DFT results

ωB97M-V/SMD//B3LYP-D4 gives the third intermediate in the aqueous cleavage of the Si-Ge bond of SiH2(GeH3)-GeH3 (a cluster model of SiGe) by HF2⁻ with NH4⁺ (3 further explicit waters, etchant at 1 mol/L, its parts already together, associative path; at this point: with the bond broken and a new group on the center) an intrinsic atomic orbital charge on the central Si of 0.98 e and an intrinsic atomic orbital charge on the leaving Ge of -0.32 e.

ωB97M-V/SMD//B3LYP-D4 gives the fourth transition state in the aqueous cleavage of the Si-Si bond of SiH(OSiH3)2-SiH3 (a cluster model of silicon's native oxide) by F⁻ (3 further explicit waters, etchant at 1 mol/L, associative path; at this point: H transfer) an intrinsic atomic orbital charge on the central Si of 1.66 e and an intrinsic atomic orbital charge on the leaving Si of -0.13 e.

ωB97M-V/SMD//B3LYP-D4 gives the third activated complex of the reaction in which an aqueous NH2O⁻ ion breaks the silicon–germanium bond of the SiGe model compound SiH2(GeH3)-GeH3 (3 further explicit waters, etchant at 1 mol/L, associative path; at this point: Si-O forms and H transfer) an intrinsic atomic orbital charge on the central Si of 0.89 e, an intrinsic atomic orbital charge on the leaving Ge of -0.11 e and a Si-O Wiberg bond order (forming bond) of 0.39.

ωB97M-V/SMD//B3LYP-D4 predicts that transition state 2 of the aqueous-phase Si(NH2)3-N(CH3)2 + HF reaction (Si–N scission, cluster model of SiCN) (3 further explicit waters, etchant at 1 mol/L, associative path; at this point: Si-N breaks) has an intrinsic atomic orbital charge on the central Si of 1.86 e and an intrinsic atomic orbital charge on the leaving N of -0.53 e.

ωB97M-V/SMD//B3LYP-D4 predicts that the third transition state in the aqueous cleavage of the Si-Si bond of Si(OH)3-SiH3 (a cluster model of silicon) by water (helped by ethylenediamine) (3 further explicit waters, etchant at 1 mol/L, associative path; at this point: H transfer) (remark: a structure keeps a stray imaginary mode) has an intrinsic atomic orbital charge on the central Si of 1.90 e and an intrinsic atomic orbital charge on the leaving Si of -0.27 e.

ωB97M-V/SMD//B3LYP-D4 predicts that the third activated complex of the reaction in which an aqueous HF2⁻ ion breaks the silicon–germanium bond of the SiGe model compound Si(GeH3)(OH)2-GeH3 (3 further explicit waters, etchant at 1 mol/L, associative path; at this point: H transfer) has an intrinsic atomic orbital charge on the central Si of 1.62 e and an intrinsic atomic orbital charge on the leaving Ge of -0.18 e.

ωB97M-V/SMD//B3LYP-D4 predicts that the second intermediate in the aqueous cleavage of the Si-Si bond of Si(SiH3)2(OH)-SiH3 (a cluster model of silicon) by HO2⁻ (keeping its O-O bond) (3 further explicit waters, etchant at 1 mol/L, associative path; at this point: with the bond broken and a new group on the center) has an intrinsic atomic orbital charge on the central Si of 1.01 e and an intrinsic atomic orbital charge on the leaving Si of -0.25 e.

ωB97M-V/SMD//B3LYP-D4 gives the third intermediate in the aqueous cleavage of the Si-Si bond of SiH2(SiH3)-SiH3 (a cluster model of silicon) by F⁻ (1 further explicit water, etchant at 1 mol/L, associative path; at this point: with the bond broken and a new group on the center) an intrinsic atomic orbital charge on the central Si of 0.89 e and an intrinsic atomic orbital charge on the leaving Si of -0.29 e.

ωB97M-V/SMD//B3LYP-D4 gives the third transition state in the aqueous cleavage of the Si-Si bond of SiH2-SiH2 in the ring SiH2(SiH2)3 (a cluster model of amorphous silicon) by HF (3 further explicit waters, etchant at 1 mol/L, associative path; at this point: 2 H transfers) an intrinsic atomic orbital charge on the central Si of 0.90 e and an intrinsic atomic orbital charge on the leaving Si of -0.29 e.

ωB97M-V/SMD//B3LYP-D4 predicts that the third intermediate in the aqueous cleavage of the Si-Si bond of SiH2F-SiH3 (a cluster model of silicon) by HF2⁻ (3 further explicit waters, etchant at 1 mol/L, associative path; at this point: with the bond broken and a new group on the center) has an intrinsic atomic orbital charge on the central Si of 1.49 e and an intrinsic atomic orbital charge on the leaving Si of -0.27 e.

ωB97M-V/SMD//B3LYP-D4 gives the third transition state in the aqueous cleavage of the Si-Si bond of SiH(NH2)2-SiH3 (a cluster model of silicon-rich nitride) by OH⁻ (3 further explicit waters, etchant at 1 mol/L, associative path; at this point: H transfer) an intrinsic atomic orbital charge on the central Si of 1.56 e and an intrinsic atomic orbital charge on the leaving Si of -0.01 e.

ωB97M-V/SMD//B3LYP-D4 predicts that the intermediate in the aqueous cleavage of the Si-Si bond of SiH3-SiH3 (a cluster model of silicon) by water (helped by F⁻) (3 further explicit waters, etchant at 1 mol/L, direct path with no adduct; at this point: with the bond broken and a new group on the center) has an intrinsic atomic orbital charge on the central Si of 1.01 e, an intrinsic atomic orbital charge on the leaving Si of -0.24 e and a Si-O Wiberg bond order (new bond) of 0.75.

ωB97M-V/SMD//B3LYP-D4 gives the third transition state in the aqueous cleavage of the Si-Si bond of SiF3-Si(SiH3)3 (a cluster model of silicon) by OH⁻ (3 further explicit waters, etchant at 1 mol/L, associative path; at this point: H transfer) an intrinsic atomic orbital charge on the central Si of 2.10 e and an intrinsic atomic orbital charge on the leaving Si of -0.53 e.

ωB97M-V/SMD//B3LYP-D4 gives the second intermediate in the aqueous cleavage of the Si-Si bond of Si(OH)-Si under the dimer of a nine-atom cage cut from Si(100) and capped with H (a cluster model of silicon) by HF (3 further explicit waters, etchant at 1 mol/L, associative path; at this point: with the bond broken and a new group on the center) an intrinsic atomic orbital charge on the central Si of 1.15 e, an intrinsic atomic orbital charge on the leaving Si of -0.29 e and a Si-F Wiberg bond order (new bond) of 0.62.

ωB97M-V/SMD//B3LYP-D4 predicts that the third transition state in the aqueous cleavage of the Si-Ge bond of SiH(GeH3)(SiH3)-GeH3 (a cluster model of SiGe) by F⁻ (3 further explicit waters, etchant at 1 mol/L, associative path; at this point: Si-O forms and H transfer) has an intrinsic atomic orbital charge on the central Si of 0.77 e, an intrinsic atomic orbital charge on the leaving Ge of -0.11 e and a Si-O Wiberg bond order (forming bond) of 0.33.

ωB97M-V/SMD//B3LYP-D4 gives the second intermediate in the aqueous cleavage of the Si-Si bond of SiHF2-SiH3 (a cluster model of silicon) by OH⁻ (3 further explicit waters, etchant at 1 mol/L, associative path; at this point: with the bond broken and a new group on the center) an intrinsic atomic orbital charge on the central Si of 1.80 e, an intrinsic atomic orbital charge on the leaving Si of -0.29 e and a Si-O Wiberg bond order (new bond) of 0.86.